Simulation summary

With mTASK, we obtain for Cl substituting for O in Ca3ZnO (R-3m) (1 in 7) an electronic density of states near the Fermi level (within about 0.4 eV) of 0.437 states/eV per atom.
With HISS, we obtain for a neutral vacancy on the Cu sublattice in Pd4CuIn (C2/m) (36-atom cell) an electronic density of states near the Fermi level (within about 0.4 eV) of 0.256 states/eV per atom.
Calculations on a Lu atom occupying a Ti lattice site (site 3 of 3) in Ba2Ti6O13 (C2/m) (1 in 12) with HSE12 yield an electronic density of states near the Fermi level (within about 0.4 eV) of 0.074 states/eV per atom.
Calculations on VTiTaC3 (P3m1) with DFT (LDA) yield an electronic density of states near the Fermi level (within about 0.4 eV) of 0.369 states/eV per atom.
Calculations on Sc4CSe3 (I4/mmm) with r2SCAN+rVV10 yield an electronic density of states near the Fermi level (within about 0.4 eV) of 0.401 states/eV per atom.
With optB86b-vdW, we obtain for HfSi2 (C2/c) an electronic density of states near the Fermi level (within about 0.4 eV) of 0.267 states/eV per atom.
With r2SCAN+D3(BJ), we obtain for a Ta atom occupying a vanadium lattice site (site 2 of 3) in V3SnO8 (P2) (1 in 6) an electronic density of states near the Fermi level (within about 0.4 eV) of 0.234 states/eV per atom, a spin polarization near the Fermi level of 99.89 %, a net magnetic moment of the simulation cell (spin only) of 6 μ_B and a max. atomic spin moment m_s of 1.386 μ_B.
Calculations on VHg2Ga (P4/mmm) with r2SCAN+SOC yield an electronic density of states near the Fermi level (within about 0.4 eV) of 0.589 states/eV per atom.
With DFT-PBEsol, we obtain for Mo substituting for Cu (site 1 of 2) in Cu3SbSe4 (I-42m) (6.67% Mo) an electronic density of states near the Fermi level (within about 0.4 eV) of 0.401 states/eV per atom.
With hybrid DFT (HSE06), we obtain for LaAgSi (Cmcm) an electronic density of states near the Fermi level (within about 0.4 eV) of 0.264 states/eV per atom.
With hybrid DFT (HSE06), we obtain for Sr2Ir3AgSn4 (P-4m2) an electronic density of states near the Fermi level (within about 0.4 eV) of 0.512 states/eV per atom.
With hybrid DFT (HSE06), we obtain for a vanadium atom occupying a Ti lattice site (8-fold site) in Ti5Ge3 (P63/mcm) (1 in 20) an electronic density of states near the Fermi level (within about 0.4 eV) of 0.431 states/eV per atom.